LiUN₂(0 0 1) surface in I4₁/amd, 11.0 Å film by PBEsol+D3(BJ) -> magnetization M 0.2 μB/atom
TiPt5 in Cmmm, (100) surface, 3.9 Å film by PBEsol -> density of electronic states g(E) within roughly 0.2 eV on either side of the Fermi level 0.684 states/eV per atom
TiFeCoGa in F-43m, (110) surface, 4.1 Å film by r2SCAN+SOC (remark: doubtful) -> magnetization M 0.4 μB/atom
Mg4Au3Cu in R-3m by r2SCAN+SOC -> density of electronic states g(E) within roughly 0.4 eV on either side of the Fermi level 0.278 states/eV per atom
Ag₃Al in R3̄m by r2SCAN+rVV10 -> density of electronic states g(E) within roughly 0.2 eV on either side of the Fermi level 0.281 states/eV per atom
Ba₃SrAs in R3̄m, La_{Ba} center, 1 in 21 by r2SCAN -> a-axis length 9.208 Å, unit-cell edge length c 11.25 Å, average of the 2 shortest interatomic distances from the doping site 2.949 Å, atomic volume change ΔΩ/Ω0 -1.305 %
Ti₃W in Cmcm by r2SCAN -> density of electronic states g(E) within roughly 0.4 eV on either side of the Fermi level 1.422 states/eV per atom
YAuO₂(112̄0) surface in R3̄m, 12.4 Å film by r2SCAN+D3(BJ) -> surface energy 1.2 J/m²
CdZn₇S₈ in Pm, Al_{Zn} center (site 4 of 7), 1 in 14 by SevenNet-0 (machine-learned potential) -> substitution energy E_sub -0.4 eV
Cd₂Sn₃ZnO₆ in Cm, neutral Cd_{Sn} center (site 3 of 3), 24-atom cell by r2SCAN0 (remark: doubtful) -> computed largest spacing between adjacent energy levels near the Fermi level 1.255 eV
Ti₂VO₆ in Pnnm by r2SCAN -> magnetization M 0.1 μB/atom
Mn₂FePdNi₂ in P4mm by r2SCAN -> magnetization M 2.1 μB/atom
NaLi₂LaP₂(112̄0) surface in P3̄m1, 4.3 Å film by HSE12 -> IP 4.1 eV
WRh₃ in P6₃/mmc, Sn_{W} center, 1 in 6 by PBEsol -> density of electronic states g(E) within roughly 0.4 eV on either side of the Fermi level 0.692 states/eV per atom
AgCu3In in P-1, (001) surface, 12.1 Å film by HSEsol -> density of electronic states g(E) within roughly 0.2 eV on either side of the Fermi level 0.300 states/eV per atom
ScGe₂TaO₈ in I4̄m2 by HSE06 -> computed largest spacing between adjacent energy levels near the Fermi level 5.600 eV, computed gap between the highest occupied and lowest unoccupied levels 5.600 eV